Simulation summary

According to DFT-HSE06, Ca/Ge co-substituted wurtzite GaN with cation-site fractions of 12.5% Ca and 12.5% Ge (no applied stress, one SQS realization with cell contents Ga₃₆Ca₆Ge₆N₄₈) (remark: not checked against measurements) has a static permittivity perpendicular to c (at fixed strain) of 10.06 and a static permittivity along c (at fixed strain) of 10.84.
At the DFT-HSE06 level, wurtzite ZnS with Cd on 8.33% of the cation sites (stress-free, one quasi-random Zn44Cd4S48 cell) (remark: not checked against measurements) shows a static permittivity perpendicular to c (at fixed strain) of 8.17, a static permittivity along c (at fixed strain) of 8.70, an optical permittivity perpendicular to c of 5.08 and an optical permittivity along c of 5.17.